{"formula": "intermetallic Fe6Zn2Ga", "sg": "C2/m", "xc": "DFT-r2SCAN", "heat of formation [eV atom⁻¹]": 0.0}
{"formula": "barium cerium nickel oxide Ba3CeNi2O8", "sg": "P-3m1", "xc": "r²SCAN+U", "heat of formation [eV atom⁻¹]": -2.4}
{"formula": "C18H6Mn3O12", "sg": "P2_1/c", "xc": "r²SCAN+rVV10", "heat of formation [eV atom⁻¹]": -0.8}
{"formula": "InNbF5", "sg": "Imma", "xc": "DFT-r2SCAN", "heat of formation [eV atom⁻¹]": -2.8}
{"formula": "intermetallic CdBi2", "sg": "I4_122", "xc": "r²SCAN+rVV10", "heat of formation [eV atom⁻¹]": 0.1}
{"formula": "intermetallic Mg2Ti", "sg": "P-3m1", "xc": "DFT-r2SCAN", "heat of formation [eV atom⁻¹]": 0.1}
{"formula": "SnN7H16Se3", "sg": "P-1", "xc": "r²SCAN+rVV10", "heat of formation [eV atom⁻¹]": -0.2}
{"formula": "C12H12CuN8", "sg": "P-1", "xc": "r²SCAN+rVV10", "heat of formation [eV atom⁻¹]": 0.1}
{"formula": "ScIr3", "sg": "I4/mmm", "xc": "DFT-r2SCAN", "heat of formation [eV atom⁻¹]": -0.6}
{"formula": "cesium cerium cobalt fluoride CsCeCo2F8", "sg": "R-3", "xc": "r²SCAN+U", "heat of formation [eV atom⁻¹]": -3.1}
{"formula": "Sc2Ni6Si", "sg": "C2/m", "xc": "DFT-r2SCAN", "heat of formation [eV atom⁻¹]": -0.5}
{"formula": "Sr2EuTaO6", "sg": "R-3", "xc": "DFT-r2SCAN", "heat of formation [eV atom⁻¹]": -3.2}
{"formula": "As3Cu4GeSr2", "sg": "P-4m2", "xc": "DFT-r2SCAN", "heat of formation [eV atom⁻¹]": -0.6}
{"formula": "intermetallic RuPdGa2", "sg": "P4/mmm", "xc": "DFT-r2SCAN", "heat of formation [eV atom⁻¹]": -0.5}
{"formula": "strontium palladium phosphide SrPd5P3", "sg": "Cmcm", "xc": "DFT-r2SCAN", "heat of formation [eV atom⁻¹]": -0.7}
{"formula": "Ti3Zn2Al4", "sg": "C2/m", "xc": "DFT-r2SCAN", "heat of formation [eV atom⁻¹]": -0.4}